First-principles data

When the (11-20) surface of WC-type niobium nitride (space group P-6m2) (film thickness 8.9 Å) is calculated with DFT-PBEsol, the workfunction is 4.14 eV. When NbN (phase not stated) is measured, the work function is 3.92 eV.